DFT results

Crystal  Space group  System  Method  Result
CoNi2Cu  P2/m, #10  -0.8% uniaxial strain along [010]  DFT (PBEsol)  longest distance from Ni to its first shell of neighbours 2.482 Å; mean transverse strain 0.227 %
orthorhombic NiGe  Pnma, #62  -1% biaxial strain in the (010) plane  DFT (PBE)  longest distance from Ni to its first shell of neighbours 2.821 Å; strain normal to the (010) plane 1.229 %
CoNiGeSi  Pm  +1% biaxial strain in the (001) plane  DFT-LDA  longest distance from Ni to its first shell of neighbours 2.807 Å; strain normal to the (001) plane -0.994 %
IrPt2Ni5Si8  Pm  +2.4% biaxial strain in the (001) plane  DFT (PBEsol)  longest distance from Ni to its first shell of neighbours 2.833 Å; strain normal to the (001) plane -1.604 %
PdRuNi2Ge2Si2  Pm, #6  at 5 GPa  DFT (PBE)  longest distance from Ni to its first shell of neighbours 2.485 Å; change in volume -2.958 %
CoPd2Ni3  C2, #5  -2% uniaxial strain along [001]  DFT (PBEsol)  longest distance from Ni to its first shell of neighbours 2.853 Å; mean transverse strain 0.790 %
NiCu2Al  P2/m, #10  +0.5% biaxial strain in the (001) plane  DFT (PBE)  longest distance from Ni to its first shell of neighbours 2.743 Å
CoNiB  Ima2, #46  -0.5% biaxial strain in the (001) plane  DFT (PBE)  longest distance from Ni to its first shell of neighbours 2.682 Å; strain normal to the (001) plane 0.484 %